CdGa6As4Se4 (P-42m); DD-r2SCANH with spin-orbit coupling; excess of the least direct gap over the band gap by DD-r2SCANH 0.00 eV
TiGaLiO4 (Imma, no. 74); r2SCANh; calculated least direct gap 3.07 eV; calculated band gap with spin-orbit coupling 2.94 eV; density 4.54 g/cm³; energy above competing phases 61 meV/atom
SiSeS (P21/c, no. 14); hybrid DFT (HSE06); mean hole mass within the layers in HSE06 2.82 mₑ
GaZnHgCuSe4 (P-421m, no. 113), temperature: 300; Boltzmann equation in PET-MAD, on a structure that the potential relaxed and DFT didn't; share of the lattice thermal conductivity that is tunnelling between modes at 300 K by the Boltzmann equation in a learned potential 13.52 %; share of the heat-carrying phonons' scattering that is by four-phonon collisions at 300 K by the Boltzmann equation in a learned potential 21.8 %; free path beyond which half of the heat is carried at 300 K by the Boltzmann equation in a learned potential 8.3 nm; lattice thermal conductivity along a at 300 K by the Boltzmann equation in a learned potential 1.33 W/(m K); lattice thermal conductivity along b at 300 K by the Boltzmann equation in a learned potential 1.33 W/(m K); lattice thermal conductivity along c at 300 K by the Boltzmann equation in a learned potential 0.54 W/(m K)
NaFeS2 (C2/c); DFT (r2SCAN); density 2.73 g/cm³; energy above competing phases 5 meV/atom; cohesive energy 3.82 eV/atom
Ir2FeSn (P4/mmm); DFT (r2SCAN); net moment 0.00 μB/atom
Ag10Pd5Rh2Hf3 (P4/mmm, no. 123); DFT (r2SCAN); resistivity at 300 K of a square wire 8 nm wide in r2SCAN 23.8 μΩ cm
aluminum orthoarsenate (AlAsO4) (P2/c, no. 13); an optimally tuned hybrid (PBE-based); tuned share of exact exchange at short range 30.3 %; spread of the Wannier function that it's tuned on 0.84 Å²
Re2U2C3 (C2/m, no. 12); DFT (r2SCAN); largest atomic moment 1.43 μB; magnetisation 0.00 T; size of the spin polarisation at Fermi level 0.00 %; lead of parallel spins over the best other order -35 meV per magnetic atom
Ti4Si2N7 (R-3m, no. 166); DFT (r2SCAN); energy of formation -1.60 eV/atom
MgTiB2O6 (R-3, no. 148), temperature: 300; DFT (r2SCAN); lattice thermal conductivity in its best direction at 300 K by the Boltzmann equation in r2SCAN 14.43 W/(m K); mean lattice thermal conductivity with one isotope of each element at 300 K by the Boltzmann equation in r2SCAN 13.18 W/(m K); share of the heat-carrying phonons' scattering that is by four-phonon collisions at 300 K by the Boltzmann equation in r2SCAN 4.6 %; free path beyond which half of the heat is carried at 300 K by the Boltzmann equation in r2SCAN 24.9 nm; lattice thermal conductivity along a at 300 K by the Boltzmann equation in r2SCAN 14.43 W/(m K); lattice thermal conductivity along b at 300 K by the Boltzmann equation in r2SCAN 14.43 W/(m K)
GdMgRuB6 (Pbam); DFT (r2SCAN); volume 10.0 Å³/atom